Simulation summary

Zn7CdO8 in P3m1, neutral Zn vacancy (site 3 of 7), 48-atom cell, from the pure elements by DFT-r2SCAN -> energy of formation 6.31 eV
Al3Nb2(110) surface in C2/m, 9.7 Å film by DFT-r2SCAN -> work function 3.63 eV
Ni2Al in Pnma by DFT-r2SCAN -> theoretical density 7.120 g/cm^3, mean NN distance 2.416 angstrom, lattice parameter a 4.938 angstrom, unit cell dimension b 3.723 angstrom, c-axis lattice parameter 7.325 angstrom, average nearest-neighbor distance around Ni (CN = 13) 2.566 angstrom
Ag2LaSi2(100) surface in I4/mmm, 4.3 Å film by r2SCAN+D3(BJ)+SOC -> D(E) averaged from about 0.2 eV below to about 0.2 eV above EF 0.395 states/eV per atom
HfZrTiPd2Ni2As4 in Pm, neutral Hf vacancy, 44-atom cell, from the pure elements by DFT-r2SCAN -> energy of formation 3.30 eV
Pd4Zr3P4 in Immm by DFT-PBEsol -> D(E) averaged from about 0.4 eV below to about 0.4 eV above EF 0.396 states/eV per atom
Sr2ScBiO6 in P21/c, Ca substituting for Sc, 1 in 4 by DFT-r2SCAN -> lattice parameter a 5.818 angstrom, unit cell dimension b 5.881 angstrom, c-axis lattice parameter 10.11 angstrom, average nearest-neighbor distance at the 6-coordinate dopant site 2.242 angstrom, ΔV/V (per-atom volumes) 2.268 %
La8FeGa2 in P-1, Ba substituting for La (next to 4 Ga and 10 La), 1 in 24 by TM (remark: doubtful: it includes the strain energy of another functional's geometry) -> ΔE_sub 0.53 eV
Al10Cu2Pt3 in C2/m by SOGGA (remark: doubtful) -> D(E) averaged from about 0.4 eV below to about 0.4 eV above EF 0.359 states/eV per atom
Al3GaInN5 in Cm, neutral Al vacancy (site 2 of 3), 30-atom cell by DFT-r2SCAN -> avg. 1NN radial relaxation around the defect (+ outward, − inward) 0.257 angstrom, displacement d_max of the most displaced host atom 0.304 angstrom
BiSbS2I2 in Pmn21 by HSE06@PBE -> computed bandgap 2.27 eV
In2SbTe in P4/mmm, neutral In vacancy (next to 4 Sb and 2 Te), 32-atom cell by BEEF-vdW -> D(E) averaged from about 0.4 eV below to about 0.4 eV above EF 0.401 states/eV per atom
IrCo2Mn3Si6 in C2/m by DFT-HSE06 -> D(E) averaged from about 0.4 eV below to about 0.4 eV above EF 0.139 states/eV per atom, G_Hill 86.45 GPa, Young's modulus (Voigt–Reuss–Hill average) 233.6 GPa, highest Γ-point phonon frequency of the simulation cell 430.3 cm⁻¹, MnCoSi2–MnIrSi2 mixing energy (P4/mmm endmembers as reference) 20.23 meV atom⁻¹, Poisson's ratio νH in the Hill approximation 0.351
ZnCdTe2 in R3m, under -3% of biaxial strain in the (0001) plane ({111} on the underlying cubic axes) by PBE0@PBE -> computed max. energy gap near EF 2.360 eV, computed energy gap between occupied and unoccupied states 2.360 eV
Zn3HgS3Te in Cm by MACE-MPA-0+D3(BJ) (machine-learned potential) -> V/N 22.4 A^3/atom
Ga2SSeTe(010) surface in Cm, 3.9 Å film by DFT-HSE06 -> mean NN distance 2.297 angstrom, height difference between the highest and lowest nuclei in the film 2.803 angstrom, shortest interatomic distance d_min 2.197 angstrom